DFT results

[EAM (force field)] Fe2NiCu in Cm: lowest Γ-point phonon frequency excluding acoustic modes (imaginary reported as negative) = 101.9 1/cm
[PBE] SnWO5 in Pm: E_f = -1.7 eV/atom